Simulation summary

According to harmonic transition-state theory on optB88-vdW//rev-vdW-DF2, the bond scission of adsorbed CHC(CH)N that gives CHCCH* and N* on molybdenum (111) (remark: the same calculation in rev-vdW-DF2 missed its lab check on barriers) has a log10 of the forward rate constant in s⁻¹ (200 °C) of 6.6, a log10 of the forward rate constant in s⁻¹ (300 °C) of 7.8, a log10 of the forward rate constant in s⁻¹ (400 °C) of 8.7 and a log10 of the backward rate constant in s⁻¹ (300 °C, per site at unit coverages) of 1.9.
At the harmonic transition-state theory on optB88-vdW//rev-vdW-DF2 level, the reaction Ti(cyclo[CCHCHCHCH])(Cp)* → Ti(Cp)* + cyclo[CCHCHCHCH]* on Al-terminated Al3Ti(110) (remark: the same calculation in rev-vdW-DF2 missed its lab check on barriers) shows a log10 of the forward rate constant in s⁻¹ (200 °C) of 7.5, a log10 of the forward rate constant in s⁻¹ (300 °C) of 8.5, a log10 of the forward rate constant in s⁻¹ (400 °C) of 9.2 and a log10 of the backward rate constant in s⁻¹ (300 °C, per site at unit coverages) of 10.9.
At the harmonic transition-state theory on r²SCAN+rVV10//rev-vdW-DF2 level, CH3N(CH)CH2CH2N(CH3)CH3(ads) → CH3N(CH)CH2CH2N(CH2)CH3(ads) + H(ads) on CoAl(110) with mixed Al/Co termination (remark: the same calculation in rev-vdW-DF2 missed its lab check on barriers; the slab's lower magnetic state isn't used) shows a log10 of the forward rate constant in s⁻¹ (200 °C) of 5.6, a log10 of the forward rate constant in s⁻¹ (300 °C) of 6.7, a log10 of the forward rate constant in s⁻¹ (400 °C) of 7.5 and a log10 of the backward rate constant in s⁻¹ (300 °C, per site at unit coverages) of 3.8.
At the harmonic transition-state theory on rev-vdW-DF2 level, the reaction Rh(cyclo[CCHCHCHCH])(cod)* → Rh(cod)* + cyclo[CCHCHCHCH]* on Rh(211) (cod: 1,5-cyclooctadiene) (remark: this method missed its lab check on barriers; no saddle, and the path may rise further) shows a log10 of the forward rate constant in s⁻¹ (200 °C) of 7.5, a log10 of the forward rate constant in s⁻¹ (300 °C) of 8.5, a log10 of the forward rate constant in s⁻¹ (400 °C) of 9.2 and a log10 of the backward rate constant in s⁻¹ (300 °C, per site at unit coverages) of 4.3.
At the harmonic transition-state theory on r²SCAN+rVV10//rev-vdW-DF2 level, the reaction CH3C(C)C* → CH3CC* + C* on Ru(0001) (remark: the same calculation in rev-vdW-DF2 missed its lab check on barriers) shows a log10 of the forward rate constant in s⁻¹ (200 °C) of 5.1, a log10 of the forward rate constant in s⁻¹ (300 °C) of 6.6, a log10 of the forward rate constant in s⁻¹ (400 °C) of 7.6 and a log10 of the backward rate constant in s⁻¹ (300 °C, per site at unit coverages) of 2.2.
At the harmonic transition-state theory on optB88-vdW//rev-vdW-DF2 level, cyclo[CCCH2CH2CH(O)CHCH2CH2]* + O* → cyclo[CCCH2CH2CCH(O)CH2CH2]* + OH* on Ir(211) (remark: the same calculation in rev-vdW-DF2 missed its lab check on barriers; a lower path, on which other bonds change too, may exist; a much lower path may exist) shows a log10 of the forward rate constant in s⁻¹ (200 °C, per site at unit coverages) of -10.6, a log10 of the forward rate constant in s⁻¹ (300 °C, per site at unit coverages) of -6.4, a log10 of the forward rate constant in s⁻¹ (400 °C, per site at unit coverages) of -3.5 and a log10 of the backward rate constant in s⁻¹ (300 °C, per site at unit coverages) of -3.8.
According to harmonic transition-state theory on rev-vdW-DF2, the reaction chd* → cyclo[CH2CHCHCHCHCH]* + H* on Ni(111) (chd: 1,3-cyclohexadiene) (remark: this method missed its lab check on barriers) has a log10 of the forward rate constant in s⁻¹ (200 °C) of 12.5, a log10 of the forward rate constant in s⁻¹ (300 °C) of 12.5, a log10 of the forward rate constant in s⁻¹ (400 °C) of 12.6, a log10 of the backward rate constant in s⁻¹ (300 °C, per site at unit coverages) of 6.9 and a log10 of the reaction probability per collision from the gas (300 °C) of 0.0.
At the harmonic transition-state theory on rev-vdW-DF2 level, H loss from cyclo[CH(O)CHCHCHCH]* to the surface, giving cyclo[CCHCH(O)CHCH]* + H*, on W(110) (remark: this method missed its lab check on barriers) shows a log10 of the forward rate constant in s⁻¹ (200 °C) of 6.1, a log10 of the forward rate constant in s⁻¹ (300 °C) of 7.4, a log10 of the forward rate constant in s⁻¹ (400 °C) of 8.2 and a log10 of the backward rate constant in s⁻¹ (300 °C, per site at unit coverages) of 4.7.
At the harmonic transition-state theory on optB88-vdW//rev-vdW-DF2 level, the decomposition Al(CH3)3I* → Al(CH3)3* + I* over Al-terminated γ-TiAl(110) (remark: the same calculation in rev-vdW-DF2 missed its lab check on barriers; only an estimate, as no saddle converged) shows a log10 of the forward rate constant in s⁻¹ (200 °C) of 11.2, a log10 of the forward rate constant in s⁻¹ (300 °C) of 11.7, a log10 of the forward rate constant in s⁻¹ (400 °C) of 12.0 and a log10 of the backward rate constant in s⁻¹ (300 °C, per site at unit coverages) of 10.2.
At the harmonic transition-state theory on optB88-vdW//rev-vdW-DF2 level, the reaction Al(EtCp)Cl* → AlCl* + (EtCp)* on Al/Ir-terminated IrAl(110) (remark: the same calculation in rev-vdW-DF2 missed its lab check on barriers) shows a log10 of the forward rate constant in s⁻¹ (200 °C) of 11.0, a log10 of the forward rate constant in s⁻¹ (300 °C) of 11.4, a log10 of the forward rate constant in s⁻¹ (400 °C) of 11.6 and a log10 of the backward rate constant in s⁻¹ (300 °C, per site at unit coverages) of 10.7.
According to harmonic transition-state theory on optB88-vdW//rev-vdW-DF2, the elementary step SiH3CH3* → SiH2CH3* + H* on the Si termination of tetragonal MoSi2(112) at 14.5 nm⁻² F precoverage (slab area 1.24 × 10⁻¹⁴ cm² per cell) (remark: the same calculation in rev-vdW-DF2 missed its lab check on clean surfaces' barriers; the surface itself rearranges; the layer has a lower arrangement that the search missed; the layer rearranges into a higher form than its reference, and a lower one may exist; may include a further rebuilding of the surface) has a log10 of the forward rate constant in s⁻¹ (200 °C) of 2.4, a log10 of the forward rate constant in s⁻¹ (300 °C) of 3.9, a log10 of the forward rate constant in s⁻¹ (400 °C) of 5.0 and a log10 of the backward rate constant in s⁻¹ (300 °C, per site at unit coverages) of 5.6.
At the harmonic transition-state theory on RPBE//rev-vdW-DF2 level, the reaction SiFI* → SiF* + I* on Si-terminated C49-TiSi2(021) (axes a < c < b) (remark: the saddle has no imaginary mode on a rigid slab; the surface itself rearranges; the barrier may be too low, as DFT didn't follow the whole path) shows a log10 of the forward rate constant in s⁻¹ (200 °C) of 8.6, a log10 of the forward rate constant in s⁻¹ (300 °C) of 9.3, a log10 of the forward rate constant in s⁻¹ (400 °C) of 9.8 and a log10 of the backward rate constant in s⁻¹ (300 °C, per site at unit coverages) of 4.3.